Simulation summary

strained cells' levels (r²SCAN, without spin-orbit coupling) run on InSe3 (P1) finished: conduction-band deformation potential = 1.2 eV
strained cells' levels (r²SCAN, without spin-orbit coupling) run on ordered inverse spinel In₂MgO₄ (No. 91), temperature: 900, bands: hse06, carriers: electrons, doping: 19 finished: conduction-band deformation potential = 3.8 eV
strained cells' levels (r²SCAN, without spin-orbit coupling) run on Be₂CdSe₃ (No. 43) finished: conduction-band deformation potential = 4.9 eV
strained cells' levels (r²SCAN, without spin-orbit coupling) run on columbite-type V₂MgO₆ finished: conduction-band deformation potential = 0.9 eV
strained cells' levels (r²SCAN, without spin-orbit coupling) run on ordered BeTe₀.₇₅Se₀.₂₅ (No. 215), temperature: 300, bands: hse06, carriers: electrons, doping: 19 finished: conduction-band deformation potential = 1.9 eV
strained cells' levels (r²SCAN, without spin-orbit coupling) run on MgHgCd2Te4 (I-42m) finished: conduction-band deformation potential = 4.8 eV
strained cells' levels (r²SCAN, without spin-orbit coupling) run on VCuO₄ (No. 74) finished: conduction-band deformation potential = 3.7 eV
strained cells' levels (r²SCAN, without spin-orbit coupling) run on AlKSb₄ (No. 62) finished: conduction-band deformation potential = 3.8 eV
strained cells' levels (r²SCAN, without spin-orbit coupling) run on HgLi₂SiSe₄ (No. 121) finished: conduction-band deformation potential = 3.8 eV
strained cells' levels (r²SCAN, without spin-orbit coupling) run on Ge₃AsP₂ (No. 12) finished: conduction-band deformation potential = 2.9 eV
strained cells' levels (r²SCAN, without spin-orbit coupling) run on Bi₂Te₂Se (No. 166), temperature: 600, bands: hse06, carriers: electrons, doping: 19 finished: conduction-band deformation potential = 5.0 eV
strained cells' levels (r²SCAN, without spin-orbit coupling) run on ZnYCsTe₃ (No. 63) finished: conduction-band deformation potential = 1.0 eV
strained cells' levels (r²SCAN, without spin-orbit coupling) run on Lu₂PbTe₄ (No. 10) finished: conduction-band deformation potential = 1.9 eV
strained cells' levels (r²SCAN, without spin-orbit coupling) run on MgGeAs₂ (No. 122) finished: conduction-band deformation potential = 3.1 eV
strained cells' levels (r²SCAN, without spin-orbit coupling) run on ZnBeGe2N4 (I-4) finished: conduction-band deformation potential = 6.0 eV
strained cells' levels (r²SCAN, without spin-orbit coupling) run on Ta2Se9 (P-1) finished: conduction-band deformation potential = 1.5 eV
strained cells' levels (r²SCAN, without spin-orbit coupling) run on BeMgSi₂P₄ (No. 82) finished: conduction-band deformation potential = 3.4 eV
strained cells' levels (r²SCAN, without spin-orbit coupling) run on ilmenite-type CuVO3 (R-3) finished: conduction-band deformation potential = 1.9 eV
strained cells' levels (r²SCAN, without spin-orbit coupling) run on MgCN₂ (No. 166) finished: conduction-band deformation potential = 3.0 eV
strained cells' levels (r²SCAN, without spin-orbit coupling) run on BiSiTe₃ (No. 162) finished: conduction-band deformation potential = 4.2 eV
strained cells' levels (r²SCAN, without spin-orbit coupling) run on CdBeSi₂As₄ (No. 82) finished: conduction-band deformation potential = 2.5 eV
strained cells' levels (r²SCAN, without spin-orbit coupling) run on In₂CdSe₄ (No. 121) finished: conduction-band deformation potential = 2.5 eV
strained cells' levels (r²SCAN, without spin-orbit coupling) run on ordered Mg₀.₅Hg₀.₅Te (No. 122), temperature: 900, bands: hse06, carriers: electrons, doping: 19 finished: conduction-band deformation potential = 4.4 eV
strained cells' levels (r²SCAN, without spin-orbit coupling) run on AlInZn₃O₆ (No. 160) finished: conduction-band deformation potential = 4.9 eV
strained cells' levels (r²SCAN, without spin-orbit coupling) run on AgZn2BO4 (I-42m) finished: conduction-band deformation potential = 5.0 eV
strained cells' levels (r²SCAN, without spin-orbit coupling) run on K₂Te₃ (No. 62), temperature: 600, bands: hse06, carriers: electrons, doping: 19 finished: conduction-band deformation potential = 1.5 eV
strained cells' levels (r²SCAN, without spin-orbit coupling) run on Ga₂AgNaO₄ (No. 82) finished: conduction-band deformation potential = 2.6 eV
strained cells' levels (r²SCAN, without spin-orbit coupling) run on Ni₃Hf₃Sb₄ (No. 220) finished: conduction-band deformation potential = 0.9 eV
strained cells' levels (r²SCAN, without spin-orbit coupling) run on In₂ZnTeS₃ (No. 10) finished: conduction-band deformation potential = 3.3 eV
strained cells' levels (r²SCAN, without spin-orbit coupling) run on ordered Mg₀.₈Zn₀.₂Se (No. 4), temperature: 900, bands: hse06, carriers: electrons, doping: 19 finished: conduction-band deformation potential = 3.8 eV
strained cells' levels (r²SCAN, without spin-orbit coupling) run on InSiTe₃ (No. 148), temperature: 600, bands: hse06, carriers: electrons, doping: 19 finished: conduction-band deformation potential = 1.3 eV
strained cells' levels (r²SCAN, without spin-orbit coupling) run on BaGe2 (Pnma) finished: conduction-band deformation potential = 2.2 eV